Calculated properties

At the PBEsol ΔSCF on r2SCAN+rVV10 geometries level, a C atom (bonded to 2 C and Co, and to Ir of the surface) of intact adsorbed dicobalt hexacarbonyl tert-butylacetylene on adsorbate-free Ir(111) (surface coverage 0.63 nm⁻²) (remark: its lab check passed, but had no case like this; partly dissociated, with a bond stretched by over 18%; at best metastable, as a reacted form is lower) shows a C 1s core-level binding energy (CLBE, Fermi-level reference, aligned to one measured peak) of 283.91 eV.
At the transition-state theory with Eckart tunneling on PW6B95-D3(BJ)//ωB97X-D3(BJ) level, the oxidative addition RhCl₃(g) + GeH₄(g) → RhH(GeH₃)Cl₃(g) (remark: the same calculation in ωB97M-V missed its lab check on rates; a ground state's spin is unsure; part of the path wasn't followed, so the barrier may be higher; overstated, as the saddle lies below the reactants; may be far slower at low pressure) shows a log₁₀ of the rate coefficient in cm³ molecule⁻¹ s⁻¹ at 100 °C in the high-pressure limit of -9.6, a log₁₀ of the rate coefficient in cm³ molecule⁻¹ s⁻¹ at 200 °C in the high-pressure limit of -9.9, a log₁₀ of the rate coefficient in cm³ molecule⁻¹ s⁻¹ at 300 °C in the high-pressure limit of -10.4 and a log₁₀ of the rate coefficient in cm³ molecule⁻¹ s⁻¹ at 400 °C in the high-pressure limit of -10.7.
According to r2SCAN + Kubo-Greenwood on PBEsol geometries, argon atoms randomly occupying ruthenium lattice sites in AlRu (space group Pm-3m) (6.1 defects per 100 lattice sites, i.e. 12% of the Ru sublattice, static lattice, directionally averaged) (remark: many defects may have changed form on relaxing) has a residual (zero-temperature) resistivity of 146 uOhm cm and a residual electrical resistivity normalized by defect concentration of 24 μΩ cm per % of sites.
At the HSE06 on r2SCAN+rVV10 geometries level, perovskite-phase SrTiO<sub>3</sub> with Pb occupying 2 of the Sr sites in 8 formula units (single SQS, relaxed to zero stress) (remark: not checked against measurements) shows an energy of formation from the perovskites, 0.75 SrTiO<sub>3</sub> + 0.25 PbTiO<sub>3</sub> of 31.5 meV per formula unit.
At the detailed balance with unit sticking on rev-vdW-DF2 level, CH<sub>3</sub>Br/MoSi<sub>2</sub>(110) (tetragonal phase, Mo/Si-terminated) (remark: this method missed its lab check on binding energies) shows a desorption rate constant at 200 °C, log10(k/s⁻¹) of 6.9, a desorption rate constant at 300 °C, log10(k/s⁻¹) of 8.3 and a desorption rate constant at 400 °C, log10(k/s⁻¹) of 9.2.
According to r2SCAN on r2SCAN+rVV10 geometries, one NH3 molecule in As<sub>2</sub>Se<sub>3</sub> (amorphous) (at the minimum-energy site of one simulation cell, centre 2.2 Å from the closest atom of the guest-free glass, closest contact N···As = 2.38 Å) (remark: not checked against measurements; a learned potential made the glass; counted from a lower form of the glass) has a ΔE<sub>sol</sub> (free gas → dissolved state, negative if exothermic) of -0.36 eV.
According to rev-vdW-DF2//r2SCAN+rVV10, the etch step (*Ge)(*GeH)(*Si)SiH → the surface without it + SiH2(g) (SiH2 leaving, with its neighbour's H) on hydrogen-passivated Si<sub>0.5</sub>Ge<sub>0.5</sub>(100)-2×1 surface with a single H bonded to every dimer atom (at the Si that starts bonded to H at 1.49, Si at 2.36, Ge at 2.40 and Ge at 2.45 Å, whose 2.40 Å bond breaks, whose 2.36 Å bond breaks, whose 2.45 Å bond breaks, 1.22 nm² cell) (remark: not checked against measurements; one random arrangement of the alloy) has a reaction energy (to the separated products, at the best site found) of 5.11 eV.
According to B3LYP-D4/C-PCM, the second intermediate of Si–N bond scission in Si(NH<sub>2</sub>)(OH)<sub>2</sub>–NHSiH<sub>3</sub> (silicon nitride cluster model) by H<sub>3</sub>PO<sub>4</sub> plus H<sub>3</sub>O⁺ in aqueous solution (3 further explicit waters, etchant at 1 mol/L, its parts already together, associative path; at this point: adduct) has a Si–N distance to the leaving group of 1.944 Å.
At the HISS level, an O vacancy with 2 N in place of 2 O beside it near the interface of orthorhombic Hf0.5Zr0.5O2(100) on amorphous SiO2 (0.7 Å beyond interface 1, inside orthorhombic Hf<sub>0.5</sub>Zr<sub>0.5</sub>O<sub>2</sub>) (remark: one site in one model; a metastable level in HSE06; involves a charge at which two N have bonded as N2 or its anion; the defect moves or rebonds away from this site; includes a wider rearrangement of the stack; the same calculation in HSE06 missed its lab check) shows an E<sub>t</sub> − E<sub>V</sub> (+5/+4, o-Hf<sub>0.5</sub>Zr<sub>0.5</sub>O<sub>2</sub>) of 1.82 eV, an E<sub>t</sub> − E<sub>V</sub> (+3/+2, o-Hf<sub>0.5</sub>Zr<sub>0.5</sub>O<sub>2</sub>) of 4.21 eV and an E<sub>t</sub> − E<sub>V</sub> (+2/+1, o-Hf<sub>0.5</sub>Zr<sub>0.5</sub>O<sub>2</sub>) of 4.74 eV.
According to RPBE ΔSCF on r2SCAN+rVV10 geometries, an O atom (bonded to Ru; accepting an H bond from N; one of 2 alike) of intact adsorbed RuO4 on fully NH-covered TiN(111), with NH on the N sites that continue the bulk lattice (surface coverage 1.08 nm⁻²) (remark: not checked against measurements; an idealized termination; a bond of the surface opens) has an O 1s binding energy shift relative to O bonded to Ru in gas-phase RuO<sub>4</sub> (work function of the adsorbate-free surface added) of -7.25 eV.
According to RPBE//rev-vdW-DF2, the reaction RhCp(CO)2* + O* → RhCp(CO)* + CO2* on Rh(211) precovered with 7.9 O per nm² (A = 1.78 nm²) (remark: the layer rearranges into a higher form than its reference, and a lower one may exist; the clean surface's value is doubtful; the barrier may be too low, as DFT didn't follow the whole path; the clean surface was searched harder than the layer; the clean surface's cell may differ in width) has a TS energy shift, covered minus clean surface, gas-referenced of 3.37 eV.
At the LAK on r2SCAN geometries level, InAs (F-43m) with Pb replacing 1.56% of the In atoms (2.8×10²⁰ cm⁻³) (regular array of uncharged dopant atoms, r2SCAN+rVV10-optimized cell of the undoped host, spin-orbit effects omitted) (remark: the same calculation in HSE06 missed its lab check; the band is ill-defined, so it's taken as rigid; dopant states pin the Fermi level, so the carrier count is an estimate) shows a Fermi energy measured from the top of the valence band of 1.028 eV and a doping-induced increase in optical bandgap of 0.466 eV.